4H-SiC in P63mc, Zr on C's site, 4H polytype, quasi-cubic (k) C site, charge +2, Zr relaxed off the site, no free-carrier scattering, 1e20 defects/cm³, averaged over directions
functional: PBEsol (partly with r²SCAN force constants) + T-matrix and Boltzmann transport
remark: the same calculation in r2SCAN missed its lab check on dopants that give free carriers; the defect's scattering is probably a little low; from a small supercell, whose images affect the defect strongly
lattice thermal conductivity at 300 K (with only the defect's force-constant change): 159 W/(m K)